{"formula": "amorphous Ga-Zn-O with Ga:Zn = 1:1", "case": "Zn atom (bonded to 4 O; 2.45 Å from the defect) at interstitial H (charge -1; as a hydroxyl; nearest metals Zn at 2.4 Å, Ga at 2.4 Å, Zn at 2.4 Å, Zn at 2.6 Å and Ga at 3.2 Å)", "xc": "HSE06 on r2SCAN geometries", "remark": "such values missed their lab check; a learned potential made the glass; metals trap two of the electrons; includes a lasting rearrangement of the glass", "⁶⁷Zn quadrupolar coupling constant C_Q [MHz]": -23.2}
{"formula": "amorphous In-Zn-O with In:Zn = 1:2", "case": "Zn atom (with a share of the trapped electrons; neighbours O at 1.96, 1.99 and 2.00 Å; nearest metal Zn at 2.72 Å; 3.24 Å from the defect) at an O vacancy holding one H (charge -1; as H on metal; the missing O was bonded to 2 In and 2 Zn; nearest metals Zn at 1.9 Å, In at 2.1 Å, In at 2.3 Å, Zn at 2.7 Å and Zn at 3.2 Å)", "xc": "r²SCAN", "remark": "such values missed their lab check; a learned potential made the glass; it may ionize in a larger cell; metals trap two of the electrons, and in HSE06 such forms are almost never as stable as charge +1", "⁶⁷Zn quadrupolar coupling constant C_Q [MHz]": -7.4, "ηQ": 0.11}
{"formula": "amorphous Ga-Zn oxide (Ga:Zn = 1:2)", "case": "Zn atom (bonded to 4 O; 3.67 Å from the defect) at an O vacancy (charge +2; the missing O was bonded to 1 Ga and 3 Zn; nearest metals Zn at 2.1 Å, Ga at 2.3 Å, Zn at 2.5 Å, Zn at 2.7 Å and Zn at 2.9 Å)", "xc": "LAK on r2SCAN geometries", "remark": "such values missed their lab check; a learned potential made the glass; includes a lasting rearrangement of the glass", "⁶⁷Zn quadrupolar coupling constant C_Q [MHz]": 48.3}
{"formula": "amorphous Ga-Zn-O with Ga:Zn = 1:5", "case": "Zn atom (bonded to 4 O and 1 H; to 4 O without the defect; 1.77 Å from the defect) at an O vacancy holding two H (charge 0; as two H on metals; the missing O was bonded to 4 Zn; nearest metals Zn at 2.0 Å, Zn at 2.1 Å, Zn at 2.4 Å, Zn at 2.8 Å and Zn at 2.9 Å)", "xc": "r²SCAN", "remark": "such values missed their lab check; a learned potential made the glass; includes a lasting rearrangement of the glass", "⁶⁷Zn quadrupolar coupling constant C_Q [MHz]": 11.7, "ηQ": 0.17}